DFT results

Ge₂As₂Te₅ (P3̄m1, No. 164) was studied in HSE06, where its theoretical smallest direct band-gap energy Eg,dir equals 0.59 eV.

Within HSE06, Zr₃O₅Se (Pmmn, No. 59) is found to have a theoretical smallest direct band-gap energy Eg,dir of 2.86 eV.